Computed values

| crystal | symmetry | case | functional | remark | result |
|---|---|---|---|---|---|
| BaCdBiF | - | (100) surface slab, ~9 Å thick, indexed on the ordered crystal's axes, outermost Bi replaced by Sb | HLE16 | - | EA 2.51 eV |
| SrCaAl₄O₈ | Imm2 | neutral oxygen vacancy (site 2 of 3), 42-atom supercell, elemental reference states | MS1 | doubtful: it includes the strain energy of another functional's geometry | formation enthalpy 6.00 eV |
| BeY₃CrS₇ | P6₃ | neutral copper at an interstitial site, 24-atom supercell, elemental reference states | SevenNet-0 (machine-learned potential) | not the ground state | formation enthalpy 0.41 eV |
| C15 NbCr₂ | Fd-3m | iron replacing chromium, site fraction 1/16 | PBEsol | - | density of states N(E) averaged over approximately EF ± 0.4 eV 1.206 states/eV per atom |